Calculated properties

IrCs2FCl5 in I4mm, (100)-oriented surface, 7.1 Å film
functional: hybrid DFT (HSE06)
ionization potential: 6.98 eV

Al5As3Sb2 in Imm2, (010) surface, 10.4 Å film
functional: hybrid DFT (HSE06)
ionization potential: 5.51 eV

Pb5Se2Te3 in R-3m, (11-20)-oriented surface, 4.5 Å film
functional: hybrid DFT (HSE06)
ionization potential: 5.06 eV

VSe2H in R3m, sheet, 3 layers
functional: vdW-DF3-opt1
ionization potential: 5.68 eV

Sb2SSeTe in Cm, two-dimensional crystal, 1 layer
functional: HSE06+D3
remark: doubtful
ionization potential: 5.75 eV

AlRhCl6, Co at the Rh position in a sheet, 1 in 4
functional: hybrid DFT (HSE06)
ionization potential: 8.14 eV

Ca2RuH6 in Fm-3m, (111) surface, 12.3 Å film
functional: r2SCAN+D3(BJ)-ATM
ionization potential: 4.07 eV

Sn2CaK2S4 in C2/m, (100)-oriented surface, 19.5 Å film
functional: HISS
ionization potential: 4.52 eV

HgCd2S2Te in I-4m2, (100)-oriented surface, 6.5 Å film
functional: sX-LDA
ionization potential: 5.73 eV

BaSnNb2O8 in C2/m, (100) surface, 9.0 Å film
functional: r2SCAN+SOC
ionization potential: 6.19 eV

IrPTe in P213, (001) surface, 9.0 Å film
functional: DFT-LDA
ionization potential: 5.11 eV

CsHO in Pnma, (100) surface, 8.8 Å film
functional: hybrid DFT (HSE06)
ionization potential: 4.58 eV

Cd2SeTe in P4/nmm, (100)-oriented surface, 8.3 Å film
functional: PBEsol+D3(BJ)
ionization potential: 4.85 eV

CuLiNaF6 in P312, (11-20)-oriented surface, 7.5 Å film
functional: hybrid DFT (HSE06)
ionization potential: 9.02 eV

K4HgP2 in R-3m, (11-20) surface, 14.0 Å film
functional: WC
ionization potential: 2.07 eV

LiCl2 in P-1, (100)-oriented surface, 10.5 Å film
functional: DFT (PBEsol)
ionization potential: 7.04 eV

δ-lithium aluminum oxide, (110)-oriented surface, 6.9 Å film
functional: PBEsol+D3(BJ)
ionization potential: 5.57 eV

YFBr2, neutral F vacancy in a sheet, 36-atom cell
functional: r2SCAN+rVV10
ionization potential: 4.40 eV

TlI3 (thallium(I) triiodide) in Pnma, (001)-oriented surface, 19.1 Å film
functional: DFT (PBEsol)
ionization potential: 6.09 eV

SnPb3S4 in C2/m, (010)-oriented surface, 8.3 Å film
functional: HSE03
ionization potential: 4.75 eV

Cd5S4Te in I-4m2, (100)-oriented surface, 6.3 Å film
functional: DFT (PBEsol)
ionization potential: 5.23 eV

In4AlP4As in I-4m2, (100) surface, 8.3 Å film
functional: hybrid DFT (HSE06)
ionization potential: 5.56 eV

Rb2Cs3I5 in C2/m, (100)-oriented surface, 15.3 Å film
functional: HISS
ionization potential: 5.84 eV

chalcopyrite BeGeAs2, (110)-oriented surface, 3.8 Å film
functional: TASK
ionization potential: 5.57 eV

Ti3Pb2O8 in C2/m, (110)-oriented surface, 10.6 Å film
functional: DFT (PBEsol)
ionization potential: 5.48 eV

Ga4Se3S in Cm, two-dimensional crystal, 2 layers
functional: rev-vdW-DF2
remark: doubtful
ionization potential: 5.84 eV

SnAu2BaS4 in I222, (010)-oriented surface, 3.8 Å film
functional: r2SCAN+SOC
ionization potential: 5.86 eV

C3NH5Br, I at the Br position in a sheet, 1 in 4
functional: r2SCAN+D3(BJ)-ATM
remark: doubtful: the cell isn't fully relaxed
ionization potential: 6.80 eV

GaInTe2 in P3m1, two-dimensional crystal, 2 layers
functional: HLE17
remark: doubtful
ionization potential: 6.28 eV

Si3C2Ge in Pmn21, (100) surface, 6.2 Å film
functional: DFT-LDA
ionization potential: 4.94 eV

BiAgSF2 in Cmcm, (100)-oriented surface, 7.6 Å film
functional: hybrid DFT (HSE06)
ionization potential: 6.92 eV

SnRaLi2Se4 in I-42m, (100)-oriented surface, 3.6 Å film
functional: DFT (r2SCAN)
ionization potential: 5.88 eV